First-principles data

At the MACE-MPA-0 (machine-learned potential) level, V8Cr3W (No. 12) shows a transverse elastic wave velocity in the polycrystal of 2.838 km/s and a θ_D from elastic constants of 403.3 K.